| Compound | Case | Functional | Remark | Cu 2p3/2 core-level binding energy (CLBE, Fermi-level reference, aligned to one measured peak) [eV] | ΔBE(Cu 2p3/2) vs. the substrate peak [eV] | Initial-state contribution to the substrate-referenced copper 2p3/2 binding-energy shift [eV] | Final-state contribution to the Cu 2p3/2 core-level shift relative to the substrate peak [eV] |
|---|---|---|---|---|---|---|---|
| bare (111)-oriented copper surface | surface Cu atom (bonded to H and 9 Cu; level with the adsorbate-free surface's top heavy atom; one of 2 alike) beside the adsorbed product of the step N2H4 → NHNH2* + H* (N2H4 dissociates at a bond to H), adsorption density 1.14 nm⁻² | r2SCAN ΔSCF on r2SCAN+rVV10 geometries | the product may have lower forms | 932.75 | -0.06 | -0.12 | 0.06 |